Calculated properties

vacant O site near the interface of (001)-oriented monoclinic ZrO2 on amorphous SiO2, z = 4.6 Å into a-SiO2 (z = 0 at interface 2), bonding neighbors: 2 Si by hybrid DFT (HSE06) (remark: one site in one model; a metastable level; this method missed its lab check) → E(+1/0) − Ev, m-ZrO2 1.36 eV, energy of the monoclinic ZrO2 CBM above the (+1/0) defect transition level 3.85 eV, (+1/0) charge transition level above the a-SiO2 VBM 1.97 eV, CTL (+1/0) depth below the a-SiO2 CBM 5.50 eV